DFT-PBEsol gives Gd,F-codoped monoclinic HfO₂ (P21/c) with Gd on 6.25% of cation sites and F on 3.12% of anion sites (zero pressure, one Hf₃₀Gd₂O₆₂F₂ SQS) (remark: not checked against measurements; 4f levels left out) a calculated bandgap (counting any defect levels) of 4.05 eV. DFT (LDA) predicts that NaCl-type GaN with Ge on 12.5% of cation sites, compensated by 4.17% cation-site vacancies (zero pressure, one Ga₄₀Ge₆N₄₈ SQS) (remark: the same calculation in HSE06 missed its lab check) has a calculated bandgap (counting any defect levels) of 0.81 eV. DFT (LDA) gives polar o-ZrO₂ with 6.25% of the cations replaced by Ge (+1% biaxial strain relative to the polar phase's (001) plane, lowest-energy orientation for this phase, one Zr₃₀Ge₂O₆₄ SQS cell) (remark: not checked against measurements) a calculated bandgap (counting any defect levels) of 3.70 eV. r²SCAN+rVV10 predicts that the tetragonal polymorph of ZrO₂ (P42/nmc) with 6.25% of its cation sites taken by Al and 6.25% by V (zero pressure, one Zr₂₈Al₂V₂O₆₄ SQS) (remark: not checked against measurements; the tetragonal cell is distorted, and is tetragonal only on average) has a calculated bandgap (counting any defect levels) of 2.85 eV. HSE06 on r²SCAN+rVV10 geometries predicts that t-ZrO₂ (space group P42/nmc) co-doped with 12.5% La and 6.25% Ce on cation sites plus 3.12% compensating V_O per O site (zero pressure, one Zr₂₆La₄Ce₂O₆₂ SQS) (remark: not checked against measurements; the tetragonal cell is distorted, and is tetragonal only on average) has a calculated bandgap (counting any defect levels) of 3.69 eV. HSE06 on r²SCAN+rVV10 geometries predicts that monolayer WSSe (Se-W-S from bottom to top) on monolayer WSe₂ with AbA CbC stacking (anion positions in capital letters, lowest plane first, strained to remove the lattice mismatch) (remark: not checked against measurements) has a calculated bandgap of 1.88 eV. HSE06 on r²SCAN+rVV10 geometries gives Ruddlesden-Popper-type Sr₂TiO₄ with calcium substituting for 2 of the strontium atoms in 4 formula units (minimum-energy configuration among those examined, no residual stress, sp. gr. Cm) (remark: not checked against measurements; its symmetry isn't settled) a calculated bandgap of 3.53 eV. HSE06 on r²SCAN+rVV10 geometries predicts that non-polar orthorhombic (Pbcn) HfO2 with Al on 12.5% of the cation sites and Ta on 12.5% of the cation sites (stress-free, one quasi-random Hf24Al4Ta4O64 cell) (remark: not checked against measurements) has a calculated bandgap (counting any defect levels) of 5.40 eV. DFT-r2SCAN gives polar Pca2₁ Hf₀.₅Zr₀.₅O₂ containing Ca on 3.12% of cation sites together with compensating O-site vacancies on 1.56% of O sites (+1% biaxial strain relative to the polar phase's (111) plane, lowest-energy orientation for this phase, one Zr₁₆Hf₁₅CaO₆₃ SQS cell) (remark: not checked against measurements) a calculated bandgap (counting any defect levels) of 4.02 eV. DFT-r2SCAN predicts that Zn-doped m-Hf₀.₅Zr₀.₅O₂ (P21/c), 3.12 cat% Zn, with 1.56% compensating O vacancies (+2% biaxial strain relative to the polar phase's (001) plane, lowest-energy orientation for this phase, one Zr₁₆Hf₁₅ZnO₆₃ SQS cell) (remark: not checked against measurements) has a calculated bandgap (counting any defect levels) of 4.29 eV. rev-vdW-DF2 with spin-orbit coupling predicts that a vdW stack of 6 WS₂ monolayers in AbA/BcB/CaC/AbA/BcB/CaC registry (stacking sequence read from the bottom up, capital letters denote anions) (remark: not checked against measurements) has a calculated bandgap of 0.84 eV. HSE06 on r²SCAN+rVV10 geometries gives polar Pca2₁ ZrO₂ containing Mg on 3.12% of cation sites together with compensating O-site vacancies on 1.56% of O sites (uniform switching through the tetragonal structure, (001) film, ε_biax = +1%, one quasirandom Zr₃₁MgO₆₃ cell) a calculated bandgap (at the transition state) of 5.50 eV. HSE06 on r²SCAN+rVV10 geometries gives Sc-doped rocksalt AlN with 58.3% of the cation sites substituted (zero pressure, one Sc₂₈Al₂₀N₄₈ SQS) (remark: this method missed its lab check) a calculated bandgap (counting any defect levels) of 1.76 eV. HSE06 on r²SCAN+rVV10 geometries gives wurtzite Al0.75Sc0.25N with Gd on 4.17% of the cation sites (stress-free, one quasi-random Al34Sc12Gd2N48 cell, lowest unconstrained path found for polarization reversal in 48 formula units) (remark: 4f levels left out) a calculated bandgap (at the transition state) of 3.96 eV. DFT-HSE06 gives monoclinic (P21/c) ZrO2 with Gd on 6.25% of the cation sites and F on 3.12% of the anion sites (stress-free, one quasi-random Zr30Gd2O62F2 cell) (remark: not checked against measurements; 4f levels left out) a calculated bandgap (counting any defect levels) of 5.40 eV. DFT-r2SCAN gives h-BN-like AlN with 41.7% Sc substitution on the cation sublattice, layers constrained to be planar (on a wurtzite-phase (0001) template at 0% epitaxial strain, single quasirandom Al₂₈Sc₂₀N₄₈ supercell) (remark: the same calculation in HSE06 missed its lab check) a calculated bandgap (counting any defect levels) of 1.57 eV.